Simulation summary

* Si solute atom at the [001] symmetric tilt Σ5 (310) grain boundary in face-centred cubic Ir, most energetically favourable site, 1 impurity atom per 0.94 nm²: DFT-r2SCAN closest Si-Ir separation at the solute atom 2.33 angstrom, QTAIM charge of the Si solute 1.76 e, V_Vor(Si solute) 13.0 Å3